Computed values

nitrided SiO<sub>2</sub> layer on (11-20)-oriented 4H-SiC, Si atom (bonded to 3 O at 1.60 to 1.66 Å and 1 C at 1.91 Å; 4.6 Å from the defect's centre; 0.8 Å into the amorphous SiO2 from the interface) at interstitial H (charge +1; at the interface) in a stack
functional: r²SCAN ΔSCF on HSE06 geometries
remark: atoms' shifts narrowly missed their lab check; one small model of the interface; the frozen core made Si's shifts 12% too large in test molecules; includes this model's interface dipole
Si 2p XPS peak shift toward higher binding energy relative to the mean line inside defect-free 4H-SiC: 2.45 eV